{"formula": "BGSe (BaGa4Se7)", "sg": "Pc", "case": "(10-1) surface plane", "xc": "r2SCAN+rVV10", "surface energy per unit area [J m-2]": 0.47}
{"formula": "Hf2ON2", "sg": "C2/c", "case": "(310) surface plane", "xc": "r2SCAN", "surface energy per unit area [J m-2]": 1.82}
{"formula": "Ba3Ge4Te", "sg": "Pnma", "xc": "r2SCAN+rVV10", "magnetic moment per atom [μB/atom]": 0.00}
{"formula": "Ba4Ti6CO13", "sg": "I4/mmm", "xc": "r2SCAN", "ΔHf [eV/atom]": -3.14}
{"formula": "Y2PtTe2", "sg": "P-3m1", "xc": "r2SCAN+rVV10", "bulk modulus [GPa]": 26}
{"formula": "TiV4MoO9", "sg": "P-1", "xc": "HSE06", "volume per atom [A^3/atom]": 10.3}
{"formula": "Sn3(SO4)2(SeO4)4", "sg": "P21/c", "xc": "r2SCAN+rVV10", "ΔHf [eV/atom]": -1.11}
{"formula": "Ti2Mo2ZnC3", "sg": "P63/mmc", "xc": "r2SCAN", "density [g/cm3]": 6.99, "crystal binding energy relative to isolated atoms [eV/atom]": 6.18, "N(EF) [per eV per atom]": 0.295}
{"formula": "Hf2VCrSi2", "sg": "P-4m2", "xc": "r2SCAN", "max. atomic moment [μ_B]": 2.20, "volume magnetization μ0M [T]": 0.00, "magnitude of the spin polarization at the Fermi level [%]": 0.00}
{"formula": "YbHf6O10N2", "sg": "P1", "xc": "HSE06", "calculated Eg (direct) [eV]": 1.83, "calculated band gap in the presence of spin-orbit coupling [eV]": 1.34}
{"formula": "AgMgZnF5", "sg": "C2/c", "xc": "r2SCAN", "ΔHf [eV/atom]": -2.66}
{"formula": "Re3Ni2Ir", "sg": "Pmma", "xc": "r2SCAN", "density [g/cm3]": 18.23, "decomposition energy ΔEd (compound minus competing phases) [meV atom⁻¹]": 75, "crystal binding energy relative to isolated atoms [eV/atom]": 6.59, "N(EF) [per eV per atom]": 0.69}
{"formula": "EuErRuH6", "sg": "F-43m", "case": "(111) surface", "xc": "r2SCAN", "remark": "on the ErH3 side of (111), next to Er", "dissociation barrier of adsorbed H2 (r2SCAN) [eV]": 0.80, "r2SCAN E_act for surface dissociation of H2 (gas-phase initial state) [eV]": 0.64, "H2 dissociation TS energy (r2SCAN) [eV]": 0.64}
{"formula": "Cs2AgTaTe4", "sg": "Fddd", "xc": "r2SCAN", "calculated Eg (direct) [eV]": 1.92, "calculated band gap in the presence of spin-orbit coupling [eV]": 1.70}
{"formula": "PbZn8Sn3O16", "sg": "P2", "xc": "r2SCAN+rVV10", "magnetic moment per atom [μB/atom]": 0.00}
{"formula": "HfW3Cl10", "sg": "R-3", "xc": "HSE06", "calculated Eg (direct) [eV]": 4.24}
{"formula": "GdY7Si8O28", "sg": "P1", "xc": "r2SCAN", "shear modulus G [GPa]": 66, "tensile modulus [GPa]": 167}
{"formula": "defect chalcopyrite HgGa2S4", "sg": "I-4", "xc": "r2SCAN", "magnetic moment per atom [μB/atom]": 0.00}
{"formula": "PtCuSi2", "sg": "P21/m", "xc": "r2SCAN", "volume per atom [A^3/atom]": 14.3}
{"formula": "Zn7Sn(SH)8Cl8", "sg": "P1", "xc": "r2SCAN", "volume per atom [A^3/atom]": 21.0}
{"formula": "Ag2Te3O8", "sg": "P21/c", "xc": "r2SCAN", "ΔHf [eV/atom]": -0.81}
{"formula": "Sr2Zr5N8", "sg": "C2/m", "case": "(20-1) surface", "xc": "r2SCAN", "surface energy per unit area [J m-2]": 0.81}
{"formula": "tetragonal lanthanum vanadate", "sg": "I41/amd", "xc": "a fit to the RPA's screening (on r2SCAN's bands)", "range-separation parameter [Å⁻¹]": 1.35}
{"formula": "LiLa2VO6", "sg": "R-3", "xc": "HSE06", "ΔHf [eV/atom]": -3.01}
{"formula": "MnFe3Al4", "sg": "P4/mmm", "case": "(001) surface", "xc": "r2SCAN", "surface energy per unit area [J m-2]": 2.32}
{"formula": "CaGa2AlAs3", "sg": "R3m", "case": "(11-20) surface plane", "xc": "r2SCAN", "remark": "on (11−20), with the saddle 0.22 eV below the gas", "r2SCAN E_act for surface dissociation of NH3 (gas-phase initial state) [eV]": 0.00}
{"formula": "Sr3PtZr2O9", "sg": "P21/c", "xc": "r2SCAN", "shear modulus G [GPa]": 84, "tensile modulus [GPa]": 216}
{"formula": "Mo4FeCo3Si4", "sg": "Pm", "xc": "r2SCAN", "volume per atom [A^3/atom]": 12.2}
{"formula": "Hg2GeSe4", "sg": "I-4", "xc": "r2SCAN", "density [g/cm3]": 6.89, "decomposition energy ΔEd (compound minus competing phases) [meV atom⁻¹]": -9, "crystal binding energy relative to isolated atoms [eV/atom]": 2.42, "experimental value": "density = 7.2 g/cm³ (tetragonal, low-temperature modification, calculated from X-ray cell)"}
{"formula": "Mo2Tc2O13", "sg": "Cmc21", "xc": "r2SCAN+U+rVV10", "density [g/cm3]": 4.39, "decomposition energy ΔEd (compound minus competing phases) [meV atom⁻¹]": 35}
{"formula": "Cu5Sb4Te5", "sg": "Imm2", "case": "(501) surface plane", "xc": "r2SCAN", "surface energy per unit area [J m-2]": 0.30}
{"formula": "YPd4AgHg", "sg": "Cmmm", "xc": "r2SCAN", "ΔHf [eV/atom]": -0.54}